First-principles data

Task: estimate the r²SCAN result for Ca3Ga2P4 (space group Pnnm).
Answer: conduction-band effective mass 0.36 m₀

Q: What does r²SCAN give for Y₆Pd₂Au (space group Immm)?
A: The Y 4d PDOS at EF (states/eV/Y atom) is 1.04, the Pd 4d PDOS at EF (states/eV/Pd atom) is 0.11 and the Au 5d PDOS at EF (states/eV/Au atom) is 0.12.